Calculated properties

1. tetragonal TaRuRhGa(100) surface (space group I-4m2), 4.1 Å thick: TM (remark: doubtful: it includes the strain energy of another functional's geometry) E_surf 2.7 J m-2
2. orthorhombic CaNi2P4 (space group Fddd): r2SCAN+rVV10 DOS near EF (about ±0.4 eV) 0.367 states/eV per atom
3. tetragonal Hf2Ir2CoNiAl2 (space group P-4m2), Ru_Ir defect (site 1 of 2), 1 out of 8: r2SCAN meta-GGA (remark: doubtful) lattice parameter a 4.378 Å, lattice parameter c 6.182 Å, average distance from the impurity site to the 8 nearest atoms 2.664 Å, per-atom volume change ΔV/V0 -0.284 %
4. tetragonal V3Ru4Ni (space group I4/mmm): HSE06 hybrid DFT calculated VBM–CBM gap 0.0 eV
5. triclinic WSe6ICl6 (space group P-1): HISS DOS near EF (about ±0.4 eV) 0.205 states/eV per atom
6. monoclinic OsRuFe2P4 (space group Pm): r2SCAN meta-GGA theoretical density 8.840 g cm⁻³, average distance from each atom to its closest neighbor 2.228 Å, lattice parameter a 5.350 Å, b 3.095 Å, lattice parameter c 5.978 Å, conventional unit-cell parameter β 90.25 degrees
7. Rb2TiF5 (space group Immm), (010) surface, 12.6 Å film: r2SCAN+D3(BJ) net magnetic moment μ 0.1 μB per atom
8. triclinic CuPbAsO4(001) surface (space group P-1), 15.0 Å thick: WC VBM depth below vacuum 6.4 eV
9. orthorhombic Cu2Zn3(010) surface (space group Fdd2), 9.2 Å thick: BEEF-vdW vacuum work function 4.6 eV
10. rhombohedral Fe3Ni5 (space group R3m): PET-OMat-S (machine-learned potential) (remark: without LO-TO splitting) highest-frequency Γ mode without LO–TO splitting 304 1/cm
11. Hf4CN (space group Cmmm), (010) surface, 3.8 Å film: DFT-LDA vacuum work function 3.4 eV
12. CaPt3PdB (space group P6/mmm), neutral B vacancy, 36-atom cell: r2SCAN meta-GGA DOS near EF (about ±0.4 eV) 0.446 states/eV per atom
13. tetragonal Y4Ag (space group I4/m), v_Ag^{×} defect, in the silver-rich limit, using a cell of 25 atoms: HSE06 hybrid DFT (remark: doubtful: it includes the strain energy of another functional's geometry) E_form 1.4 eV
14. Ni3Se4O10Cl2 (space group C2/m), neutral O vacancy (site 1 of 3), 38-atom cell: r2SCAN meta-GGA (remark: not the ground state) calculated largest eigenvalue gap in the neighborhood of the Fermi level 1.710 eV, calculated ε(lowest unoccupied) − ε(highest occupied) 1.710 eV
15. ZrCuSi (space group Pnma), (001) surface, 7.2 Å film: DFT (PBEsol) vacuum work function 3.5 eV
16. monoclinic SrHOBr(010) surface (space group C2/m), 8.5 Å thick: r2SCAN meta-GGA conduction band minimum below the vacuum level 1.4 eV
17. rhombohedral SrThCl6(10-10) surface (space group R-3), 9.8 Å thick: SOGGA (remark: doubtful: it includes the strain energy of another functional's geometry) E_surf 0.3 J m-2
18. M-yttrium tantalate, Te_Ta defect, 1 out of 4: MS2 (remark: doubtful: it includes the strain energy of another functional's geometry) ΔE_sub 7.3 eV
19. tetragonal ZrPt5Zn4 (space group P4/mmm), v_Pt^{×} defect (site 2 of 3), 40 atoms per supercell: GAM DOS near EF (about ±0.4 eV) 0.373 states/eV per atom
20. NaAg4Cl5 (space group I4/mmm), (100) surface, 7.7 Å film: r2SCAN meta-GGA VBM depth below vacuum 5.8 eV
21. rhombohedral HfTi2Cr2N5 (space group R3m), Sn_Ti defect (site 1 of 2), 1 out of 8: DFT (PBEsol) DOS near EF (about ±0.4 eV) 0.470 states/eV per atom, spin polarization near EF 18.74 %, total magnetization of the cell 17.68 μ_B, maximum spin magnetic moment on a single atom 2.160 μ_B
22. Pt2Sn5, thin film exposing the (10-11) face, t ≈ 8 Å, outermost Sn atoms replaced with Ge: HSE06 hybrid DFT (remark: doubtful) DOS near EF (about ±0.2 eV) 0.390 states/eV per atom
23. tetragonal scheelite bismuth vanadate, Hf_V defect, 1 out of 4: DFT (PBEsol) calculated largest eigenvalue gap in the neighborhood of the Fermi level 1.768 eV, calculated ε(lowest unoccupied) − ε(highest occupied) 0.000 eV
24. tetragonal Ir2PdSi2(100) surface (space group P4/mbm), 10.5 Å thick: r2SCAN meta-GGA DOS near EF (about ±0.2 eV) 0.433 states/eV per atom
25. trigonal KMnSbCl6 (space group P312), H_i^{×} defect, 27 atoms per supercell: RS-DDH calculated largest eigenvalue gap in the neighborhood of the Fermi level 4.451 eV, calculated ε(lowest unoccupied) − ε(highest occupied) 4.451 eV, total magnetization of the cell 14 μ_B, maximum spin magnetic moment on a single atom 4.579 μ_B
26. monoclinic In3Al3SeSTe4 (space group Cm): PET-MAD-S 1.6 (machine-learned potential) (remark: doubtful: it includes the strain energy of another functional's geometry) E_f -0.6 eV/atom
27. Y2Sc4InN7 (space group Imm2), neutral N vacancy (site 2 of 7), 28-atom cell, from the pure elements: r2SCAN meta-GGA E_form 2.7 eV
28. rhombohedral MgCd6Se3Te4 (space group R3m), v_Te^{×} defect (site 3 of 4), 42 atoms per supercell, pure elements as reference: DFT-LDA (remark: doubtful: it includes the strain energy of another functional's geometry) E_form 2.9 eV
29. tetragonal TaCo2Ni (space group P4/mmm), v_Co^{×} defect, 32 atoms per supercell, pure elements as reference: PET-OMat-S (machine-learned potential) E_form 1.7 eV
30. monoclinic Nb2Te3(010) surface (space group P2_1/m), 7.2 Å thick: r2SCAN meta-GGA average distance from each atom to its closest neighbor 2.694 Å, vertical distance between the film's topmost and bottommost nuclei 6.354 Å, smallest interatomic separation 2.612 Å
31. PaP2 (space group P4/nmm), Y substituting for Pa, 1 in 8: EV93 (remark: doubtful) DOS near EF (about ±0.4 eV) 0.684 states/eV per atom
32. MgY2Rh3 (space group P-3m1), (10-10) surface, 12.1 Å film: rev-vdW-DF2 (remark: doubtful: it includes the strain energy of another functional's geometry) E_surf 1.7 J m-2